Calculated properties

With rev-vdW-DF2, we obtain for adsorbed CO2 on Al/Ir-terminated IrAl(110) a shortest interfacial O–Al bond, adsorbate O to surface Al of 1.88 Å, a shortest interfacial C–Ir bond, adsorbate C to surface Ir of 2.04 Å, a shortest interfacial C–Al bond, adsorbate C to surface Al of 2.35 Å and an adsorbate O–C bond length of 1.30 Å.

Calculations on the reaction GeBr2(g) + e⁻ → GeBr⁺(g) + Br(g) + 2e⁻ with CCSD(T)//ωB97X-D3(BJ) (remark: not checked against measurements) yield a minimum energy thermochemically required for the reaction at 0 K of 10.67 eV.

With r2SCAN with spin–orbit coupling + Boltzmann transport with a constant mean free path, we obtain for Hf2CuSb3 (space group P-4m2) (r2SCAN structure) (remark: the same calculation in r2SCAN missed its lab check; a component's sign depends on the scattering that is assumed; so anisotropic that a polycrystal's value can lie far from the mean) an initial slope dρ_H/dB of the ordinary Hall resistivity for B ∥ a at 295 K (negative if electron-like) of -1.19 ×10⁻¹⁰ m³/C, a low-field ordinary R_H (295 K, H ∥ c) of 2.48 ×10⁻¹⁰ m³/C and an orientation-averaged normal Hall coefficient at 295 K (low field, negative for n-type conduction) of 0.031 ×10⁻¹⁰ m³/C.

Calculations on vacant O site in amorphous In–Zn oxide (In:Zn = 1:2) (simulation cell of 156 atoms, sample ID 6) with DD-PBE0 + transition-state theory with r2SCAN prefactors (remark: a learned potential made the glass; not checked against measurements; the highest saddle's energy is only estimated) yield a log₁₀(D / cm² s⁻¹) in charge state +2 at 100 °C of -17.7, a log₁₀(D / cm² s⁻¹) in charge state +2 at 200 °C of -14.0, a log₁₀(D / cm² s⁻¹) in charge state +2 at 300 °C of -11.7 and a log₁₀(D / cm² s⁻¹) in charge state +2 at 400 °C of -10.2.

With scalar-relativistic CCSD(T), we obtain for a neutral Ni atom interacting with a neutral Pt atom in vacuum (pair energy minus the sum of the isolated-atom energies, lowest state found) (remark: not checked against measurements; lacks spin-orbit coupling, which matters here) an interaction potential at an internuclear distance of 1 Å of 154.8 eV, an interaction potential at an internuclear distance of 1.1 Å of 94.82 eV, an interaction potential at an internuclear distance of 1.2 Å of 58.21 eV, an interaction potential at an internuclear distance of 1.3 Å of 35.52 eV, an interaction potential at an internuclear distance of 1.4 Å of 21.23 eV and an interaction potential at an internuclear distance of 1.6 Å of 6.152 eV.

With r²SCAN, we obtain for Ag migration by the interstitial mechanism in ZrN (space group Fm-3m) (remark: not checked against measurements) an activation energy for migration in three dimensions of 1.40 eV, a solution energy at the highest saddle point, relative to bulk Ag of 11.72 eV, a ΔE (true interstitial − most stable form, on a host atom's site) of 0.87 eV and an E_m for the direct interstitial mechanism, solute never residing on a host site of 0.53 eV.

With binary-encounter-Bethe (BEB) theory on Hartree-Fock orbitals with an ωB97M-V threshold, we obtain for gaseous ZnHF (name: fluorohydridozinc) (remark: not checked against measurements) a total electron-impact ionization cross section Q_ion(15 eV) of 0.201 Å², a total electron-impact ionization cross section Q_ion(20 eV) of 0.940 Å², a total electron-impact ionization cross section Q_ion(30 eV) of 2.16 Å², a total electron-impact ionization cross section Q_ion(50 eV) of 3.38 Å², a total electron-impact ionization cross section Q_ion(70 eV) of 3.85 Å² and a total electron-impact ionization cross section Q_ion(100 eV) of 4.04 Å².

With HISS, we obtain for O interstitial in amorphous In-Ga-O (In:Ga = 3:1) (site relaxing to an O–O peroxide dimer in the 0 charge state, with neighbors Ga at 1.95 Å and In at 2.22 Å on one end, Ga at 1.93 Å and In at 2.33 Å on the other) (remark: a learned potential made the glass; not checked against measurements, and a related check on crystals missed; one site in one model) a trap depth E_c − E_t (0/-2) of 0.82 eV and a trap level E_t − E_v (0/-2) of 2.38 eV.

With B2GP-PLYP-D3(BJ)//ωB97X-D3(BJ), we obtain for the gas-phase dissociative ionization e⁻ + InMe3(NH3) → InMe2(NH3)⁺ + CH3 + 2 e⁻ (remark: not checked against measurements) a minimum energy thermochemically required for the reaction at 0 K of 7.77 eV.

With r2SCAN on r2SCAN+rVV10 geometries, we obtain for a C atom (in a molecule with no bond to the surface; bonded to 2 H and 2 C; one of 2 alike) of intact adsorbed BuSH on (101)-oriented α-cristobalite SiO2 with a single-silanol surface concentration of 4.9 × 10¹⁴ cm⁻² (surface coverage 0.61 nm⁻²) an initial-state Bader charge of C (no core hole) of 0.01 e, a q_Bader(C) with the core hole (hole charge included) of -1.08 e, a ΔN_Bader of the adsorbate (core-hole state minus ground state, overestimates charge transfer) of 0.05 and an initial-state C 1s CLS range over like atoms (max − min) of 0.19 eV.

Calculations on Fd-3m Ge_(1−x)Si_x with x = 1.56% (6.8×10²⁰ substitutional Si atoms per cm³) (periodically doped with neutral impurities, r2SCAN cell parameters from before doping, excluding SOC, CB edge read at the L point) with LAK on r2SCAN geometries (remark: not checked against measurements) yield a host-core-aligned shift of the valence band maximum (VBM) with doping of -0.011 eV, a Bloch spectral weight of the VB edge of 100 %, a percentage contribution of silicon to the valence band maximum (VBM) of 1.0 %, a host-core-aligned shift of the conduction band minimum (CBM) with doping of 0.002 eV, a spectral weight retained by the conduction band edge of 100 % and a CBM weight on Si of 0.9 %.

With harmonic transition-state theory on RPBE//rev-vdW-DF2, we obtain for SiI2* dissociation to SiI* + I* over the Ru/Si-terminated CsCl-type RuSi(110) slab a decadic logarithm of the forward rate coefficient in s⁻¹ at 200 °C of 13.0, a decadic logarithm of the forward rate coefficient in s⁻¹ at 300 °C of 13.1, a decadic logarithm of the forward rate coefficient in s⁻¹ at 400 °C of 13.1, a log10 of the reverse rate constant in s⁻¹ at 300 °C, per site at unit coverages of 7.4 and a log10 of the fraction of gas-phase collisions with the surface that lead to reaction at 300 °C of 0.0.

With GGA-PBEsol, we obtain for polar o-ZrO2 with 3.12% of the cations replaced by Ca and 1.56% of the O sites left vacant as compensation ((111)-oriented film at +2% biaxial strain, single Zr31CaO63 special quasirandom structure) (remark: not checked against measurements) an average clamped static dielectric constant of 29.5, an ε_zz^S (static, z along the film normal) of 29.1, an average high-frequency dielectric constant ε_∞ of 5.43, a long-axis (a) static dielectric constant, strain-clamped of 23.9, a low-frequency dielectric constant along [010], clamped cell of 31.6 and a static relative permittivity ε_r along the polar c-axis at constant strain of 33.1.

With LAK + Landauer transport, we obtain for the Σ41 (540)[001] symmetric tilt grain boundary in bcc Mo (remark: the same calculation in r2SCAN missed its lab check) a resistance–area product (RA) of 0.552 fΩ m², an average electron reflection coefficient of 38.4 % and a G/A (Landauer) of 0.6950 ×10¹⁵ S/m².

Calculations on (Al_Hf, V_O) defect pair at the 180° domain wall parallel to (100) in the polar orthorhombic Pca2₁ phase of HfO2 (with tetragonal displacements continuing across the wall and no slip of the polar layers, defect associate of charge +1 occupying (0, 0, 0) and (0.25, -0.25, 0.25) in reduced coordinates of the nonpolar parent, 3-fold coordinated oxygen site, 51 Å² of wall per associate) with r2SCAN on r2SCAN+rVV10 geometries (remark: not checked against measurements; uncorrected for its images' field, which can attract the wall) yield an absolute energy difference between the two domains of 0.671 eV.

Calculations on the vapor-phase ligand metathesis of Al(CH3)2Cl with BH3 giving AlH(CH3)2 and BH2Cl with ωB97M-V//ωB97X-D3(BJ) (remark: not checked against measurements) yield an enthalpy change from reactants to products at 298 K of 73.6 kJ mol⁻¹, a reaction Gibbs energy Δ_rG at 100 °C and 1 bar of 68.3 kJ mol⁻¹, a reaction Gibbs energy Δ_rG at 200 °C and 1 bar of 66.9 kJ mol⁻¹, a reaction Gibbs energy Δ_rG at 300 °C and 1 bar of 65.6 kJ mol⁻¹ and a reaction Gibbs energy Δ_rG at 400 °C and 1 bar of 64.2 kJ mol⁻¹.

Calculations on the gas-phase dissociative electron attachment e⁻ + AsHMe2 → AsMe2⁻ + H with CCSD(T)//ωB97X-D3(BJ) (remark: not checked against measurements) yield a minimum energy thermochemically required for the reaction at 0 K of 2.36 eV.

With HSE06 ΔSCF on r2SCAN+rVV10 geometries, we obtain for a Ti atom (bonded to 4 N, and to O of the surface) of intact adsorbed Ti(NMe2)4 on bare, unpassivated amorphous InGaZnO4 (surface coverage 0.86 nm⁻²) (remark: not checked against measurements; one small patch, and a learned potential made the glass; at best metastable, as a reacted form is lower; less sure for a transition metal in a compound) a core-level Ti 2p3/2 binding-energy shift (relative to Ti bonded to 4 N in gaseous Ti(NMe2)4) of 1.60 eV.

Calculations on the SiBr2(CH3)2 adsorbate on W(110) with rev-vdW-DF2 yield a shortest interfacial Br–W bond, adsorbate Br to surface W of 2.82 Å, a r_max(C–Si), adsorbate-internal bonds of 1.86 Å and an adsorbate Si–Br bond length of 2.29 Å.

Calculations on monolayer GaSe-type AlS on a polar monolayer of α-In2Se3 (2×2 on √3×√3 cells, rotated by 30°, the polar layer strained to fit, the polar layer's dipole away from GaSe-type AlS, which lies on its sixfold side) with rev-vdW-DF2 with spin-orbit coupling (remark: not checked against measurements) yield a valence band edge of GaSe-type AlS relative to the vacuum below the polar layer of -5.251 eV, a conduction band offset (GaSe-type AlS's edge minus the polar layer's) of 1.327 eV and a conduction band edge of GaSe-type AlS relative to the vacuum below the polar layer of -3.338 eV.

Calculations on an In atom (neighbours O at 2.12, 2.12, 2.20 and 2.20 Å; H at 1.84 Å; nearest metal Ga at 3.19 Å; 1.84 Å from the defect) at an O vacancy holding two H (charge +2; as one H on metal and a hydroxyl; the missing O was bonded to 2 In, 1 Ga and 1 Zn; nearest metals In at 2.0 Å, In at 2.2 Å, Ga at 2.2 Å, Zn at 2.9 Å and Ga at 3.4 Å) in amorphous oxide with a metal composition of In:Ga:Zn = 3:1:2 with HSE06 ΔSCF on r2SCAN geometries (remark: not checked against measurements; a learned potential made the glass; without the cell's charged background, about 0.2 eV higher per unit of positive charge) yield an In 3d chemical shift in binding energy, referenced to the average of all In sites in the defect-free film of 0.52 eV.

Calculations on an O vacancy holding one H in amorphous In-Zn oxide (In:Zn = 1:3) (charge -1, H coordinated by 2 Zn (1.60 Å, 1.70 Å), nearest-neighbour O of H at 2.17 Å) with r²SCAN (remark: a learned potential made the glass; this method's wavenumbers just missed their lab check) yield a highest harmonic vibrational frequency of H of 1666 cm-1 and a H Bader charge of -0.39 e.

With r2SCAN with half a core hole, we obtain for an O atom (neighbours In at 2.12 Å (which has 5 O), In at 2.14 Å (5 O), In at 2.20 Å (5 O), Zn at 2.32 Å (5 O)) in amorphous In-Ga-Zn oxide (In:Ga:Zn = 10:1:1) (defect-free, quenched sample 1, 1 eV broadening, energy scale calibrated to ZnO's measured peak) (remark: not checked against measurements; a learned potential made the glass) an O K-edge XAS peak cross-section (1st of 2 peaks) of 1.13 Mb and an absolute height of the 2nd of 2 peaks in the oxygen K-edge absorption spectrum of 1.08 Mb.

Calculations on monoclinic (P21/c) ZrO2 with Li on 6.25% of the cation sites and compensating vacancies on 4.69% of the O sites (stress-free, one quasi-random Zr30Li2O61 cell) with r2SCAN+rVV10 yield an effective CN of Li of 4.8, a mean interatomic distance from Li to its bonded neighbors of 2.091 Å, an effective CN of Zr of 6.5, a mean interatomic distance from Zr to its bonded neighbors of 2.130 Å, an effective CN of O of 3.4 and a mean interatomic distance from O to its bonded neighbors of 2.131 Å.